DFT results

tetragonal Sc5OsPd4 [P4/mmm] by DFT (PBEsol) => lowest ω_opt(Γ) (< 0 if imaginary) 48.68 1/cm
tetragonal YTaN2O [P4mm] by SevenNet-l3i5+D3(BJ) (machine-learned potential) => lowest ω_opt(Γ) (< 0 if imaginary) 72.42 1/cm
rhombohedral TiScBr6 [R-3] by SevenNet-l3i5 (machine-learned potential) => lowest ω_opt(Γ) (< 0 if imaginary) 57.27 1/cm
cubic CrAu3 [Pm-3m] by DFT-LDA => lowest ω_opt(Γ) (< 0 if imaginary) 88.31 1/cm
monoclinic RbLiTeBr4Cl2 [C2] by DFT (PBEsol) => lowest ω_opt(Γ) (< 0 if imaginary) 29.03 1/cm
monoclinic C14H20CuF12N2O2 [P2/c] by SevenNet-l3i5+D3(BJ) (machine-learned potential) => lowest ω_opt(Γ) (< 0 if imaginary) 17.31 1/cm
orthorhombic MnFe3PdCo5 [Pmm2] by DFT (PBEsol) (remark: doubtful) => lowest ω_opt(Γ) (< 0 if imaginary) 62.17 1/cm
InBr [Cmcm], -4.5% biaxial strain in the (010) plane, other dimensions held by AM05 => lowest ω_opt(Γ) (< 0 if imaginary) 26.32 1/cm